Computed values

PET-OMAD-S (machine-learned potential) gives cubic ordered HgTe0.25Se0.75 [#215] a shear modulus (VRH average) of 13.63 GPa, an aggregate Young's modulus Y (VRH) of 37.30 GPa, a C11 of 57.13 GPa, a C12 of 42.42 GPa, a C44 of 20.57 GPa and a Poisson's ratio from the Hill-averaged bulk and shear moduli of 0.369.
MACE-MPA-0 (machine-learned potential) predicts that monoclinic MnCd5Se2Te4 [#8] has a shear modulus (VRH average) of 13.14 GPa and an aggregate Young's modulus Y (VRH) of 35.28 GPa.
SevenNet-l3i5 (machine-learned potential) gives trigonal MoNbTi2N4 [#156] a shear modulus (VRH average) of 114.7 GPa, an aggregate Young's modulus Y (VRH) of 303.4 GPa, a C11 of 461.0 GPa, a C12 of 204.1 GPa, a C13 of 155.1 GPa and a C33 of 614.9 GPa.
SevenNet-l3i5 (machine-learned potential) predicts that Al2AsSb [R3m] has a shear modulus (VRH average) of 22.85 GPa, an aggregate Young's modulus Y (VRH) of 60.40 GPa, a C11 of 86.10 GPa, a C12 of 38.02 GPa, a C13 of 39.99 GPa and a C33 of 100.6 GPa.
MACE-MPA-0 (machine-learned potential) predicts that trigonal Zn5MgS5Te [#156] has a shear modulus (VRH average) of 19.64 GPa, an aggregate Young's modulus Y (VRH) of 52.82 GPa, a C11 of 84.94 GPa, a C12 of 41.07 GPa, a C13 of 36.12 GPa and a C33 of 117.9 GPa.
SevenNet-0+D3(BJ) (machine-learned potential) gives In3Se2S [Cm] a shear modulus (VRH average) of 13.27 GPa and an aggregate Young's modulus Y (VRH) of 35.30 GPa.
SevenNet-0 (machine-learned potential) gives tetragonal Ni3Co3Cu2 [#99] a shear modulus (VRH average) of 54.05 GPa, an aggregate Young's modulus Y (VRH) of 146.0 GPa, a C11 of 212.1 GPa, a C12 of 144.8 GPa, a C13 of 140.3 GPa and a C33 of 196.6 GPa.
rigid-ion Morse (force field) gives rhombohedral MnSiO3 [#148] a shear modulus (VRH average) of 56.60 GPa, an aggregate Young's modulus Y (VRH) of 152.1 GPa, a Poisson's ratio from the Hill-averaged bulk and shear moduli of 0.344, an aggregate compressional wave velocity V_P of 7.340 km/s, an aggregate shear-wave velocity V_S of 3.579 km/s and a Θ_D (elastic) of 558.5 K.